First-principles data

r2SCAN predicts that Cl on O's site in amorphous In-Ga-Zn oxide (In:Ga:Zn = 1:1:2) (at an O site originally bonded to Zn at 1.93 Å, Zn at 2.01 Å, In at 2.08 Å, Zn at 2.11 Å) (remark: a learned potential made the glass; not checked against measurements; one site in one model; one of its charges may have a lower form; in a larger cell the conduction band may take its electrons; the ion has left its site, so it's more like an interstitial near a neutral vacancy; includes a lasting rearrangement of the glass) has a transition level (+1/−1) below Ec of -0.62 eV. r2SCAN predicts that hydrogen interstitial (H_i) in amorphous In-Si oxide with In:Si = 14:1 (site average) (remark: a learned potential made the glass; not checked against measurements; the RPA puts such levels lower in energy; some of its traps are shallow in r2SCAN, and may ionise in a larger cell) has a transition level (+1/−1) below Ec of -1.37 eV and a +1/-1 defect level depth below the conduction band edge (positive = below EC), after any hop to a lower-energy site in each charge state of -1.36 eV. DD-PBE0 predicts that an interstitial O2 molecule in amorphous In-Ga-Zn oxide (In:Ga:Zn = 5:1:3) (mean over sites beside voids) (remark: a learned potential made the glass; not checked against measurements, and a related check on crystals missed) has a transition level (0/−2) below Ec of 0.70 eV and an acceptor level (0/−1) below Ec of 0.92 eV. r2SCAN gives Cl_O in a-Ga2O3 (in place of an O atom that had three Ga nearest neighbors at 1.79, 1.86 and 1.98 Å) (remark: a learned potential made the glass; not checked against measurements; one site in one model; one of its charges may have a lower form; the ion has left its site, so it's more like an interstitial near a neutral vacancy; includes a lasting rearrangement of the glass) a transition level (+1/−1) below Ec of 0.07 eV. HSE06 predicts that N on O's site in amorphous Ga-Zn oxide (Ga:Zn = 2:1) (at an O site originally bonded to Ga at 1.83 Å, Ga at 1.84 Å, Zn at 2.02 Å) (remark: a learned potential made the glass; not checked against measurements, and a related check on crystals missed; a single hole may be bound too weakly; one site in one model) has a donor level (+1/0) below Ec of 1.95 eV, an acceptor level (0/−1) below Ec of 0.74 eV, a donor level (+1/0) above Ev of 1.20 eV and an acceptor level (0/−1) above Ev of 2.42 eV. HSE06 gives substitutional F at the O site in a-InGaZnO with In:Ga:Zn = 1:3:2 (in place of an O atom that had three Ga nearest neighbors at 1.87, 1.87 and 1.88 Å) (remark: a learned potential made the glass; not checked against measurements; one site in one model; one of its charges may have a lower form) a transition level (+1/−1) below Ec of -0.69 eV. r2SCAN gives the Cl_O defect in a-Ga-Zn-O (Ga/Zn = 5/1) (in place of an O atom that had three Ga nearest neighbors at 1.86, 1.86 and 1.95 Å) (remark: a learned potential made the glass; not checked against measurements; one site in one model; one of its charges may have a lower form; the ion has left its site, so it's more like an interstitial near a neutral vacancy; includes a lasting rearrangement of the glass) a transition level (+1/−1) below Ec of -0.12 eV. HSE06 gives oxygen vacancy in amorphous Sn–Zn–O (Sn:Zn = 1:2) (O environment 2Sn + 2Zn, 4-site mean) (remark: a learned potential made the glass; not checked against measurements; the RPA puts such levels lower in energy; some of its traps are shallow in r2SCAN, and may ionise in a larger cell) a transition level (+2/0) below Ec of -0.13 eV, a +2/0 defect level depth below the conduction band edge (positive = below EC), after any hop to a lower-energy site in each charge state of -0.32 eV and a +2/0 charge transition level below the conduction-band edge, without any site change between charge states of -0.04 eV. HSE06 predicts that an interstitial O2 molecule in amorphous In-Zn oxide (In:Zn = 1:2) (at a site beside a void where it rests at charge 0 as a triplet O2 molecule, with O bonded to Zn at 2.25 Å, Zn at 2.41 Å, and O bonded to no metal) (remark: a learned potential made the glass; not checked against measurements, and a related check on crystals missed; one site in one model; includes a lasting rearrangement of the glass) has a double acceptor level (−1/−2) below Ec of 0.49 eV. DD-PBE0 gives H_i in a-SnO2 (N = 156 atoms, sample 1) (remark: a learned potential made the glass; not checked against measurements) an E_CBM − ε(+1/-1) for the lowest-energy site at each q (hydride only at q = -1) of -0.94 eV and a CTL (+1/-1) depth from the CBM, most stable site at each charge of -0.25 eV. HISS gives substitutional Cl at the O site in a-InGaZnO with In:Ga:Zn = 2:1:1 (in place of an O atom that had three In nearest neighbors at 2.02, 2.06 and 2.12 Å) (remark: a learned potential made the glass; not checked against measurements; one site in one model; one of its charges may have a lower form; the ion has left its site, so it's more like an interstitial near a neutral vacancy) a transition level (+1/−1) below Ec of -0.24 eV.